When a free-standing (111) slab of polar orthorhombic (Pca21) ZrO2 with 5 cation layers (c-axis polarization, 4 H2O added to each side of the slab, in-plane cell area 46 Å²) is calculated with r²SCAN+rVV10 (remark: not checked against measurements; includes the effect of the field from its faces' net charge), the half the slab's total excess 2D stress along the 7.17 Å lattice vector (tensile positive) is -1.47 N/m, the excess in-plane normal force per unit width per face perpendicular to the 7.17 Å cell edge (positive in tension) is -0.17 N/m and the absolute in-plane excess shear stress per surface parallel to the 7.17 Å cell edge is 0.40 N/m.